Simulation summary

DD-r²SCAN run on rutile TiO2 (space group P42/mnm), Al on Ti's site, net spin 1 μB at charge 0 and 0 μB at charge -1 (remark: depends on the cell's size; from an extrapolated curve; such values missed their lab check) finished: relaxation energy (charge 0, from the geometry of charge -1) = 1.19 eV, Huang Rhys factor (charge 0, from the geometry of charge -1) = 40
HISS run on wurtzite beryllium oxide (space group P63mc), F substitutional on O, total magnetic moment 0 μB for q = -1 and 1 μB for q = -2 (remark: one charge is never the lowest (negative U); such values missed their lab check) finished: relaxation energy (charge -1, from the geometry of charge -2) = 2.03 eV, Huang Rhys factor (charge -1, from the geometry of charge -2) = 27, effective phonon energy (charge -1, along the -1/-2 configuration coordinate) = 68 meV, relaxation energy (charge -2, from the geometry of charge -1) = 1.75 eV, Huang Rhys factor (charge -2, from the geometry of charge -1) = 24, effective phonon energy (charge -2, along the -1/-2 configuration coordinate) = 64 meV
LAK on r²SCAN geometries run on low-density amorphous InGaZnO4 (4.75 g/cm³), O atom (bonded to 1 In, 1 Ga and 1 Zn; 3.30 Å from the defect) at two interstitial H from a split H2 (charge 0; as one H on metal and a hydroxyl; the metals nearest to either H are Zn at 1.9 Å, In at 1.9 Å, Ga at 2.4 Å, In at 2.5 Å and Zn at 3.2 Å) (remark: such values missed their lab check; a learned potential made the glass) finished: quadrupole coupling C_Q of ¹⁷O = 4.12 MHz
ωB97X-D3(BJ) run on gas-phase insertion MoH2(EtCp)2 + SiF2 → MoH(SiHF2)(EtCp)2 finished: Mo-H distance (reacting bond in the first reactant) = 1.67 Å, Mo-H Mayer bond order (reacting bond in the first reactant) = 0.84, Hirshfeld charge on the Mo in the first reactant = 0.35 e